DFT results

[HSE06 ΔSCF on r²SCAN+rVV10 geometries] clean monoclinic HfO2(-111) slab, surface O atom (bonded to Hf, and to W of the adsorbate; 1.2 Å above the adsorbate-free surface's top heavy atom) beside reacted WCl6 (split into Cl5W (on Hf and O) and Cl (on Hf)), coverage 0.76 per nm² (remark: its lab check passed, but had no case like this; other products may be lower; less sure, as electrons probably drifted into a level that the hole pulls down): BE(O 1s) relative to E_vac of the surface prior to adsorption (single-line experimental calibration) = 536.79 eV, O 1s binding energy shift relative to the substrate peak = 1.31 eV
[r²SCAN ΔSCF on r²SCAN+rVV10 geometries] SiO2(101) (α-cristobalite, single SiOH: 4.9 nm⁻²), O atom (in C2H6O3P; bonded to C and P; one of 2 alike) of the adsorbed product of the step O-H* + PO(OMe)3 → O-PO(OMe)2* + MeOH, coverage 0.61 per nm² (remark: its lab check passed, but had no case like this; the product may have lower forms): BE(O 1s) relative to E_vac of the surface prior to adsorption (single-line experimental calibration) = 539.32 eV, O 1s binding energy shift relative to the substrate peak = 1.34 eV, ΔBE_initial(O 1s) vs. substrate peak = 1.00 eV, final-state term of ΔEB(O 1s) relative to the substrate peak = 0.34 eV
[r²SCAN ΔSCF on r²SCAN+rVV10 geometries] Al2O3 (amorphous, 7.2 surface OH per nm²), surface O atom (bonded to H and Al, and to Zr of the adsorbate; 0.5 Å below the adsorbate-free surface's top heavy atom) beside reacted Zr(NEtMe)4 (turned into C12H33N4Zr (with H from the slab, on O)), coverage 0.45 per nm² (remark: its lab check passed, but had no case like this; one small patch, and a learned potential made the glass; the surface is metastable, as it has a lower form; other products may be lower): BE(O 1s) relative to E_vac of the surface prior to adsorption (single-line experimental calibration) = 536.92 eV, O 1s binding energy shift relative to the substrate peak = 0.89 eV, ΔBE_initial(O 1s) vs. substrate peak = 0.64 eV, final-state term of ΔEB(O 1s) relative to the substrate peak = 0.25 eV